* tetragonal Ga$_2$NdSb (No. 123): r2SCAN density of states within about 0.2 eV of the Fermi energy 0.969 states/eV per atom, electron spin polarization in an energy window around E$_F$ 55.12 %, max. atomic spin moment m$_s$ 2.834 μ_B